Simulation summary

Sc3RhPtGa3Ge [P-6] by r²SCAN → electric field gradient V_zz at Pt 34.8 ×10²¹ V/m², (V_xx − V_yy)/V_zz at the Pt site 0.00
AgAlTeSe [Cc] by r²SCAN+rVV10 and r²SCAN → polaron effective mass m_p* (holes) 0.49 m0
HfIrPt2 [P4/mmm] by r²SCAN → electric field gradient V_zz at Hf 3.63 ×10²¹ V/m², abs(C_Q) for Hf 296 MHz, highest NQR transition frequency for Hf 63.4 MHz, electric field gradient V_zz at Ir -5.26 ×10²¹ V/m², (V_xx − V_yy)/V_zz at the Ir site 0.00
beta-AgVO3 [Cm], interstitial V by r²SCAN with HSE06 band edges → (+1/0) donor level below the conduction band 0.73 eV